[r2SCAN+rVV10] tungsten cluster (n = 4) on a bare monoclinic-phase HfO2(-111) substrate, most stable flat-lying geometry: closest W···W contact within the cluster = 2.33 Å, d_min(O_surf) = 2.02 Å, net Bader charge of the cluster = 0.67 e, m_s of the cluster (Hirshfeld, net) = 1.8 μB, binding energy of the cluster to the surface, relative to the free cluster in the same frozen geometry (positive if bound) = 7.76 eV
[r2SCAN+rVV10] monolayer WSe2 with an adsorbed W_3 cluster, most stable flat-lying geometry: closest W···W contact within the cluster = 2.28 Å, d_min(Se_surf) = 2.61 Å, net Bader charge of the cluster = 0.58 e, m_s of the cluster (Hirshfeld, net) = 1.5 μB, binding energy of the cluster to the surface, relative to the free cluster in the same frozen geometry (positive if bound) = 2.45 eV
[r2SCAN+rVV10] 5-atom W cluster on the bare TiC(100) surface, energetically preferred 3D or upright adsorption geometry: closest W···W contact within the cluster = 2.51 Å, d_min(C_surf) = 1.99 Å, net Bader charge of the cluster = 1.06 e, m_s of the cluster (Hirshfeld, net) = 0.0 μB, binding energy of the cluster to the surface, relative to the free cluster in the same frozen geometry (positive if bound) = 13.49 eV
[r2SCAN+rVV10] a 2-atom W cluster on bare β-Si3N4(0001), lowest flat-lying form (remark: the surface is metastable, as it has a lower form; the flat form isn't level): closest W···W contact within the cluster = 2.35 Å, d_min(N_surf) = 1.96 Å, net Bader charge of the cluster = 1.72 e, m_s of the cluster (Hirshfeld, net) = 1.3 μB, binding energy of the cluster to the surface, relative to the free cluster in the same frozen geometry (positive if bound) = 10.04 eV
[r2SCAN+rVV10] cluster of 2 W atoms on α-cristobalite SiO2(101) with 4.9 surface Cl per nm², energetically preferred 3D or upright adsorption geometry: closest W···W contact within the cluster = 2.11 Å, d_min(Cl_surf) = 2.79 Å, net Bader charge of the cluster = 0.12 e, m_s of the cluster (Hirshfeld, net) = 0.3 μB, binding energy of the cluster to the surface, relative to the free cluster in the same frozen geometry (positive if bound) = 0.56 eV
[r2SCAN+rVV10] 6-atom W nucleus on an Ag(111) substrate, energetically preferred 3D or upright adsorption geometry: closest W···W contact within the cluster = 2.38 Å, d_min(Ag_surf) = 2.71 Å, net Bader charge of the cluster = 1.07 e, m_s of the cluster (Hirshfeld, net) = 0.8 μB, binding energy of the cluster to the surface, relative to the free cluster in the same frozen geometry (positive if bound) = 8.09 eV
[r2SCAN+rVV10] a 4-atom W cluster on hydroxylated α-Al2O3(0001), with 15.3 bridging OH per nm², lowest flat-lying form (remark: the flat form isn't level): closest W···W contact within the cluster = 2.29 Å, d_min(O_surf) = 2.38 Å, net Bader charge of the cluster = 0.26 e, m_s of the cluster (Hirshfeld, net) = 0.0 μB, binding energy of the cluster to the surface, relative to the free cluster in the same frozen geometry (positive if bound) = 2.55 eV
[r2SCAN+rVV10] 6-atom W cluster on the bare ZrN(100) surface, most stable flat-lying geometry: closest W···W contact within the cluster = 2.44 Å, d_min(N_surf) = 2.02 Å, net Bader charge of the cluster = -0.34 e, m_s of the cluster (Hirshfeld, net) = 3.4 μB, binding energy of the cluster to the surface, relative to the free cluster in the same frozen geometry (positive if bound) = 17.84 eV
[r2SCAN+rVV10] supported W_5 cluster on 1L PtSe2 (1T polytype), energetically preferred 3D or upright adsorption geometry: closest W···W contact within the cluster = 2.37 Å, d_min(Se_surf) = 2.46 Å, net Bader charge of the cluster = 2.08 e, m_s of the cluster (Hirshfeld, net) = 0.6 μB, binding energy of the cluster to the surface, relative to the free cluster in the same frozen geometry (positive if bound) = 6.44 eV
[PBEsol] cluster of 5 W atoms on adsorbate-free tetragonal W2N(001) isostructural with β-Mo2N, energetically preferred 3D or upright adsorption geometry (remark: the surface is metastable, as it has a lower form): closest W···W contact within the cluster = 2.46 Å, d_min(N_surf) = 2.05 Å, net Bader charge of the cluster = 0.60 e, m_s of the cluster (Hirshfeld, net) = 0.0 μB, binding energy of the cluster to the surface, relative to the free cluster in the same frozen geometry (positive if bound) = 15.78 eV
[r2SCAN+rVV10] supported W_3 cluster on 1L HfS2 (1T polytype), most stable flat-lying geometry: closest W···W contact within the cluster = 2.49 Å, d_min(S_surf) = 2.36 Å, net Bader charge of the cluster = 1.69 e, m_s of the cluster (Hirshfeld, net) = 0.0 μB, binding energy of the cluster to the surface, relative to the free cluster in the same frozen geometry (positive if bound) = 6.43 eV
[r2SCAN+rVV10] 5-atom W nucleus on a Pt(111) substrate, most stable flat-lying geometry (remark: the program warned about an electronic state): closest W···W contact within the cluster = 2.48 Å, d_min(Pt_surf) = 2.51 Å, net Bader charge of the cluster = 2.87 e, m_s of the cluster (Hirshfeld, net) = 0.5 μB, binding energy of the cluster to the surface, relative to the free cluster in the same frozen geometry (positive if bound) = 19.26 eV
[r2SCAN+rVV10] a 6-atom W cluster on monolayer MoTe2, lowest flat-lying form: closest W···W contact within the cluster = 2.24 Å, d_min(Te_surf) = 2.65 Å, net Bader charge of the cluster = 0.82 e, m_s of the cluster (Hirshfeld, net) = 0.6 μB, binding energy of the cluster to the surface, relative to the free cluster in the same frozen geometry (positive if bound) = 5.57 eV
[r2SCAN+rVV10] 4-atom W nucleus on a Cu(111) substrate, energetically preferred 3D or upright adsorption geometry: closest W···W contact within the cluster = 2.43 Å, d_min(Cu_surf) = 2.50 Å, net Bader charge of the cluster = 0.94 e, m_s of the cluster (Hirshfeld, net) = 0.0 μB, binding energy of the cluster to the surface, relative to the free cluster in the same frozen geometry (positive if bound) = 8.46 eV
[PBEsol] a 5-atom W cluster on bare cubic TaN(100), distorted, lowest flat-lying form (remark: a soft, vacancy-free slab, unlike the real crystal): closest W···W contact within the cluster = 2.47 Å, d_min(N_surf) = 1.97 Å, net Bader charge of the cluster = 0.41 e, m_s of the cluster (Hirshfeld, net) = 0.0 μB, binding energy of the cluster to the surface, relative to the free cluster in the same frozen geometry (positive if bound) = 17.50 eV
[r2SCAN+rVV10] 5-atom W cluster on the bare TaC(100) surface, energetically preferred 3D or upright adsorption geometry (remark: the program warned about an electronic state): closest W···W contact within the cluster = 2.53 Å, d_min(C_surf) = 2.03 Å, net Bader charge of the cluster = 0.72 e, m_s of the cluster (Hirshfeld, net) = 0.0 μB, binding energy of the cluster to the surface, relative to the free cluster in the same frozen geometry (positive if bound) = 14.81 eV
[r2SCAN+rVV10] 6-atom W nucleus on an Ir(111) substrate, most stable flat-lying geometry: closest W···W contact within the cluster = 2.60 Å, d_min(Ir_surf) = 2.49 Å, net Bader charge of the cluster = 2.94 e, m_s of the cluster (Hirshfeld, net) = 0.0 μB, binding energy of the cluster to the surface, relative to the free cluster in the same frozen geometry (positive if bound) = 25.26 eV
[r2SCAN+rVV10] W_n cluster (n = 6) on a clean wurtzite ZnO(10-10) slab, energetically preferred 3D or upright adsorption geometry: closest W···W contact within the cluster = 2.32 Å, d_min(O_surf) = 2.00 Å, net Bader charge of the cluster = 1.82 e, m_s of the cluster (Hirshfeld, net) = 0.1 μB, binding energy of the cluster to the surface, relative to the free cluster in the same frozen geometry (positive if bound) = 10.47 eV
[r2SCAN+rVV10] 6-atom W cluster on bare WC(0001), ending in W, most stable flat-lying geometry: closest W···W contact within the cluster = 2.44 Å, d_min(W_surf) = 2.49 Å, net Bader charge of the cluster = -0.87 e, m_s of the cluster (Hirshfeld, net) = 0.1 μB, binding energy of the cluster to the surface, relative to the free cluster in the same frozen geometry (positive if bound) = 22.44 eV
[r2SCAN+rVV10] 3-atom W cluster on TiN(111), with a full layer of O in the places of the next N, and H on one O in three, most stable flat-lying geometry (remark: an idealized termination; the flat form isn't level): closest W···W contact within the cluster = 2.27 Å, d_min(O_surf) = 2.02 Å, net Bader charge of the cluster = 0.84 e, m_s of the cluster (Hirshfeld, net) = 0.8 μB, binding energy of the cluster to the surface, relative to the free cluster in the same frozen geometry (positive if bound) = 3.72 eV
[r2SCAN+rVV10] W_n (n = 3) on O-precovered Ru(0001) (¼ ML O in hcp hollows, 2×2 periodicity), lowest-energy configuration found, surface reaction allowed (remark: it reacts with the surface, and a lower structure may well be missing; the slab's magnetism may be an artefact): closest W···W contact within the cluster = 2.98 Å, d_min(O_surf) = 1.78 Å, net Bader charge of the cluster = 4.80 e, m_s of the cluster (Hirshfeld, net) = 0.0 μB, binding energy of the cluster to the surface, relative to the free cluster in the same frozen geometry (positive if bound) = 22.88 eV
[r2SCAN+rVV10] W_5 on clean α-MoO3(010), most stable flat-lying geometry: closest W···W contact within the cluster = 2.44 Å, d_min(O_surf) = 1.85 Å, net Bader charge of the cluster = 5.91 e, m_s of the cluster (Hirshfeld, net) = 0.0 μB, binding energy of the cluster to the surface, relative to the free cluster in the same frozen geometry (positive if bound) = 18.11 eV
[r2SCAN+rVV10] 3-atom W cluster adsorbed on H-passivated Si(100)-2×1, one H bonded to every dimer atom, lowest-energy configuration found, surface reaction allowed (remark: an atom lies within the surface; it reacts with the surface, and a lower structure may well be missing): closest W···W contact within the cluster = 2.42 Å, d_min(H_surf) = 1.72 Å, m_s of the cluster (Hirshfeld, net) = 0.0 μB, binding energy of the cluster to the surface, relative to the free cluster in the same frozen geometry (positive if bound) = 10.57 eV
[r2SCAN+rVV10] 2-atom W nucleus on a Ta(110) substrate, most stable flat-lying geometry: closest W···W contact within the cluster = 2.40 Å, d_min(Ta_surf) = 2.52 Å, net Bader charge of the cluster = -0.97 e, m_s of the cluster (Hirshfeld, net) = 0.0 μB, binding energy of the cluster to the surface, relative to the free cluster in the same frozen geometry (positive if bound) = 10.27 eV
[r2SCAN+rVV10] 3-atom W cluster on W(110), with half a layer of O in threefold hollows (2×1), lowest-energy configuration found, surface reaction allowed (remark: it reacts with the surface, and a lower structure may well be missing): closest W···W contact within the cluster = 2.91 Å, d_min(O_surf) = 1.81 Å, net Bader charge of the cluster = 3.19 e, m_s of the cluster (Hirshfeld, net) = 0.0 μB, binding energy of the cluster to the surface, relative to the free cluster in the same frozen geometry (positive if bound) = 17.99 eV
[r2SCAN+rVV10] 5-atom W cluster on the bare AlN(10-10) surface, most stable flat-lying geometry: closest W···W contact within the cluster = 2.25 Å, d_min(N_surf) = 1.97 Å, net Bader charge of the cluster = 0.33 e, m_s of the cluster (Hirshfeld, net) = 1.8 μB, binding energy of the cluster to the surface, relative to the free cluster in the same frozen geometry (positive if bound) = 13.11 eV
[PBEsol] 6-atom W nucleus on a Ti(0001) substrate, energetically preferred 3D or upright adsorption geometry (remark: the program warned about an electronic state; the slab's magnetism may be an artefact): closest W···W contact within the cluster = 2.42 Å, d_min(Ti_surf) = 2.45 Å, m_s of the cluster (Hirshfeld, net) = 0.0 μB, binding energy of the cluster to the surface, relative to the free cluster in the same frozen geometry (positive if bound) = 21.30 eV
[r2SCAN+rVV10] adsorbed W cluster of size n = 3 on an isolated MoS2 monolayer with a 1/16 fraction of S vacancies in its top S plane, most stable flat-lying geometry (remark: the flat form isn't level): closest W···W contact within the cluster = 2.36 Å, d_min(S_surf) = 2.34 Å, net Bader charge of the cluster = 1.26 e, m_s of the cluster (Hirshfeld, net) = 1.4 μB, binding energy of the cluster to the surface, relative to the free cluster in the same frozen geometry (positive if bound) = 7.46 eV
[r2SCAN+rVV10] a 4-atom W cluster on bare MgO(100), lowest heaped or upright form: closest W···W contact within the cluster = 2.19 Å, d_min(O_surf) = 2.07 Å, net Bader charge of the cluster = -0.16 e, m_s of the cluster (Hirshfeld, net) = 0.0 μB, binding energy of the cluster to the surface, relative to the free cluster in the same frozen geometry (positive if bound) = 3.99 eV
[PBEsol] a 3-atom W cluster on bare β-Mo2N(001), lowest flat-lying form: closest W···W contact within the cluster = 2.52 Å, d_min(N_surf) = 1.95 Å, net Bader charge of the cluster = 0.05 e, m_s of the cluster (Hirshfeld, net) = 0.0 μB, binding energy of the cluster to the surface, relative to the free cluster in the same frozen geometry (positive if bound) = 13.46 eV
[r2SCAN+rVV10] W_3 adsorbed on pristine CoSi2(111) with an outermost Si-Co-Si trilayer, energetically preferred 3D or upright adsorption geometry: closest W···W contact within the cluster = 2.35 Å, d_min(Co_surf) = 2.44 Å, net Bader charge of the cluster = 0.68 e, m_s of the cluster (Hirshfeld, net) = 0.7 μB, binding energy of the cluster to the surface, relative to the free cluster in the same frozen geometry (positive if bound) = 8.01 eV